PBEsol predicts that orthorhombic Pt₅NiGe₃Si (Amm2) has an E_f of -0.50 eV atom⁻¹.

LDA gives rhombohedral ordered In₀.₅GaAl₀.₅O₃ (R3) a calculated minimum direct band gap of 2.804 eV.